Ba2TiSe2S2 (#139), electrons by r²SCAN+SOC (remark: The undoped crystal's own electrons and holes change the coefficient by 10 μV/K or more up to 10¹⁹ per cm³ at 300 K, up to 10²⁰ at 600 K and up to 10²⁰ at 900 K, and the second set's often at heavier doping and lower temperature too. Those values hang on the gap, and on giving electrons and holes the same relaxation time. r2SCAN can close a real gap. HSE06 gives these bands a gap of 0.36 eV) → thermoelectric power (TEP) at 300 K with doping of 1e+18 per cubic centimetre -70 uV/K, thermoelectric power (TEP) at 300 K with doping of 1e+19 per cubic centimetre -88 uV/K, thermoelectric power (TEP) at 300 K with doping of 1e+20 per cubic centimetre -59 uV/K
cassiterite (tin dioxide), temp. 600 K by DFT (r2SCAN) → a-axis lattice thermal conductivity of a single 100 nm grain 11 W m-1 K-1, lattice thermal conductivity along the b axis within a single 100 nm grain 11 W m-1 K-1, phonon thermal conductivity in the c direction inside one 100 nm grain 17 W m-1 K-1
SnGeO4 (Cmmm), at 300 K by DFT (r2SCAN) → third-order force as a percentage of the second-order force for classical thermal displacements 12, percent of heat-carrying phonon scattering due to four-phonon processes 4, off-diagonal contribution to lattice thermal conductivity in percent 1
Cu2InGaS4 (#82) by DFT (r2SCAN) → powder SHG coefficient 19.9 pm/V, d_max for E(2ω) ∥ E(ω) 27.3 pm/V, Miller coefficient 0.061 pm/V
Cs2KMoF6 (#225) by r²SCAN+U → rms vibrational amplitude of cesium along a single axis at T = 0 K 0.049 angstrom, rms vibrational amplitude of potassium along a single axis at T = 0 K 0.054 angstrom, rms vibrational amplitude of molybdenum along a single axis at T = 0 K 0.038 angstrom, rms vibrational amplitude of fluorine along a single axis at T = 0 K 0.081 angstrom
alpha-bismuth tantalate, temp. 300 K by DFT (r2SCAN) → lattice thermal conductivity along the a axis 4.2 W m-1 K-1, κL along b 3.2 W m-1 K-1, c-axis lattice thermal conductivity 3.1 W m-1 K-1
In6Se7 (#11) by r²SCAN+rVV10 (remark: without LO-TO splitting) → highest optical phonon frequency at Γ 225 cm-1
luzonite-type InGa3N4 by DFT (r2SCAN) → maximum longitudinal piezoelectric stress coefficient 0.51 C/m², max. longitudinal piezo coefficient d 1.9 pC/N, largest shear piezoelectric modulus d 3.4 pC/N, absolute hydrostatic piezoelectric constant dh 0.0 pC/N, maximum longitudinal g coefficient 19.7 mV m/N, maximum thickness-mode electromechanical coupling coefficient k_t² 0.7 %
Y2ScVO6 (R3) by r²SCAN+U and HSE06 → highest polar LO phonon frequency 704 cm-1
alpha-magnesium pyrovanadate by hybrid DFT (HSE06) → electronic dielectric constant 3.42, index of refraction 1.85, Δn 0.103, sub-bandgap reflectance 0.089, high-frequency polarizability α∞ 13.7 Å³ per formula unit
Mg3B7O13F (#161) by DFT (r2SCAN) → highest polar LO phonon frequency 1432 cm-1
Ba3LaIrO6 (#167), temp. 300 K by DFT (r2SCAN) → lattice thermal conductivity κL 4.2 W m-1 K-1, lattice thermal conductivity κl in the absence of isotopic disorder 4.2 W m-1 K-1, phonon thermal conductivity κph in grains of size 100 nm 3.0 W m-1 K-1, phonon thermal diffusivity 2.0 mm²/s, CV 2.13 MJ/(m³ K), specific-heat-weighted anharmonic phonon linewidth in percent of frequency 2.1
PdH2S4O14 (#14) by r²SCAN+rVV10 → rms vibrational amplitude of palladium along a single axis at T = 298 K 0.110 angstrom, rms vibrational amplitude of hydrogen along a single axis at T = 298 K 0.185 angstrom, rms vibrational amplitude of sulfur along a single axis at T = 298 K 0.116 angstrom, rms vibrational amplitude of oxygen along a single axis at T = 298 K 0.144 angstrom
Y3Ag3TiS8 (R-3m) by HSE06+SOC → a-axis Seebeck coefficient αa (undoped, T = 900 K) 593 uV/K, c-axis Seebeck coefficient αc (undoped, T = 900 K) 884 uV/K
Cu2MgSe2 (R-3m) by DFT (r2SCAN) → first moment of the normalized copper partial phonon density of states 103 cm-1, first moment of the normalized magnesium partial phonon density of states 212 cm-1, first moment of the normalized selenium partial phonon density of states 144 cm-1
tetradymite (Bi2Te2S) (#166), electrons by HSE06+SOC → thermoelectric power (TEP) at 600 K with doping of 1e+18 per cubic centimetre -135 uV/K, thermoelectric power (TEP) at 600 K with doping of 1e+19 per cubic centimetre -173 uV/K, thermoelectric power (TEP) at 600 K with doping of 1e+20 per cubic centimetre -72 uV/K